DFT results

Crystal	Space group	Case	Theory	Remark	Result
Mg2Zn3O5	I-4m2	-1% biaxial strain in the (001) plane	PET-OMat-S+D3(BJ) (machine-learned potential)	-	E_strained − E_unstrained 0.834 meV/atom; mean in-plane stress σ∥ (positive = tensile) -1.123 GPa
Mg1 O6 Sc2 Si1	R-3, #148	-	r2SCAN+D3(BJ)	-	ε(0) 16
Ba-Au-Ga compound BaAu2Ga	R-3m, #166	same cell size and shape as BaCu2Ga	SCAN	-	electronic DOS in a window of about ±0.2 eV centered on the Fermi energy 0.405 states/eV per atom; average band velocity magnitude at EF 7.863 10⁵ m/s
C1 Ge1 Si1	P3m1, #156	-	HSE12s	-	V/N 14 Å³/atom
scandium vanadium boride ScVB4	Immm, #71	same cell size and shape as ScTaB4	hybrid DFT (HSE06)	-	calculated Eg 0.0 eV
ordered Mo0.75W0.25S3	P4, #75	-	rVV10	-	orientationally averaged effective hole mass (harmonic average) 1.372 mₑ; isotropic shear modulus μ (Hill approximation) 16.43 GPa; Hill-averaged Young's modulus 42.86 GPa; highest phonon frequency at q = 0 for the cell used in the calculation 532.8 cm-1; Poisson's ratio (Hill) 0.304
cadmium diarsenide (CdAs2)	I4122, #98	-	DFT-PBEsol	without LO-TO splitting	highest Γ-point phonon frequency 252 cm-1
RbHg2InSe4	I222	-	r2SCAN+rVV10	-	formation enthalpy -0.7 eV/atom